{"formula": "In3GaTe2Se2", "sg": "P3m1", "xc": "PBE+D3(BJ)", "lattice constant a [Å]": 4.123, "lattice constant c [Å]": 16.66}
{"formula": "SiAl2 (10-10)", "sg": "P-3m1", "case": "12.3 Å film", "xc": "PW91", "surface energy [J/m²]": 0.80}
{"formula": "Sn2GeSi", "sg": "Cm", "case": "(010) surface, 11.0 Å film", "xc": "revPBE", "theoretical band gap [eV]": 0.00}
{"formula": "SrCdSbF (100)", "sg": "P4/nmm", "case": "4.4 Å film", "xc": "PET-MAD-S 1.6 (machine-learned potential)", "surface energy [J/m²]": 0.56}
{"formula": "WMo", "sg": "Cmmm", "xc": "WC", "theoretical band gap [eV]": 0.00}
{"formula": "Si4Ge3C", "sg": "P-43m", "case": "P substituting for Ge, 1 in 12", "xc": "DFT (PBEsol)", "lattice constant a [Å]": 5.217, "mean distance from the doped site to its 4 nearest neighbours [Å]": 2.313, "change in volume per atom [%]": -0.944}
{"formula": "Ga2Al3Sb5", "sg": "Cm", "case": "neutral Al-on-Ga antisite (site 2 of 2), 30-atom cell, from the pure elements", "xc": "PBE+D3(BJ)", "remark": "doubtful: it includes the strain energy of another functional's geometry", "formation energy [eV]": 0.02}
{"formula": "Ge3SiO8", "sg": "Immm", "xc": "PBE0@PBE", "theoretical widest gap near the Fermi level [eV]": 5.073, "theoretical gap between filled and empty levels [eV]": 5.073}
{"formula": "Sr2HfSnO6", "sg": "I4/m", "xc": "DFT (PBE)", "remark": "doubtful", "hole mass (harmonic mean over directions) [m_e]": 2.196}
{"formula": "KNiS2", "sg": "C2/c", "xc": "MACE-MPA-0 (machine-learned potential)", "remark": "doubtful: it relaxed to a cell whose proportions differ from the given one's by over 8%", "volume [Å³ per atom]": 23.9}
{"formula": "ScInAlN3", "sg": "P3m1", "case": "neutral Al-site vacancy (V_Al), 24-atom cell", "xc": "DFT (LDA)", "remark": "doubtful: the moment doesn't fit the electron count, so bands are partly filled on this k-mesh", "theoretical widest gap near the Fermi level [eV]": 1.549, "theoretical gap between filled and empty levels [eV]": 0.000}
{"formula": "SnGeSi2O8", "sg": "Cmm2", "case": "In at the Si position (In_Si) (site 1 of 2), 1 in 4", "xc": "DFT (PBE)", "remark": "doubtful", "net spin moment of the cell [μB]": 0.336, "largest spin moment on one atom [μB]": 0.063}